## PbMg₂SSe₂ (P3̄m1, #164)
DFT (PBE) results
unit-cell edge length a: 3.973 angstrom
unit-cell edge length c: 10.00 angstrom
calculated density: 5.414 g/cm³
average nearest-neighbour interatomic distance: 2.786 angstrom

## Na₂TiWO₆ (P4/mmm, #123)
r2SCAN meta-GGA results
unit-cell edge length a: 3.856 angstrom
unit-cell edge length c: 7.786 angstrom
calculated density: 5.359 g/cm³
average nearest-neighbour interatomic distance: 2.027 angstrom

## Ti₃Ni₅P₄ (Pm, #6)
DFT (PBE) results
unit-cell edge length a: 5.944 angstrom
lattice constant b: 3.575 angstrom
unit-cell edge length c: 6.881 angstrom
conventional unit-cell parameter β: 90.50 degrees

## SiGe (C2/c, #15), at 2 GPa
r2SCAN meta-GGA results
unit-cell edge length a: 7.786 angstrom
lattice constant b: 7.786 angstrom
unit-cell edge length c: 6.740 angstrom
calculated density: 4.009 g/cm³
average nearest-neighbour interatomic distance: 2.361 angstrom
shortest bond length from Si to its first coordination sphere: 2.338 angstrom